Task: estimate the DFT-PBEsol result for Sc2Hf3C4B (R3m, No. 160).
Answer: density of states within about 0.2 eV of the Fermi level 0.425 states/eV per atom

Q: What does PET-OMat-S (machine-learned potential) give for PtInSn (I-4m2, No. 119)?
A: The energy relative to the Pmmn order is -9.522 meV/atom.